DFT results

At the r2SCAN+rVV10//rev-vdW-DF2 level, NO adsorbed on Mo(110) precovered with 1.1 PhMe per nm² (1.75 nm² cell) (remark: the same calculation in rev-vdW-DF2 missed its lab check on clean surfaces) shows an adsorption energy (negative if bound) of -4.01 eV.